DFT results

monoclinic Lu₃AcO₄Se₂ (space group #8) by r2SCAN+D3(BJ) (remark: doubtful: it includes the strain energy of another functional's geometry) → mixing energy relative to Ac₂O₂Se and Lu₂O₂Se in the P3̄m1 structure 71.50 meV per atom
AcLuO2Se (space group C2/m) by r2SCAN+D3(BJ) (remark: doubtful: it includes the strain energy of another functional's geometry) → mixing energy relative to Ac₂O₂Se and Lu₂O₂Se in the P3̄m1 structure 74.30 meV per atom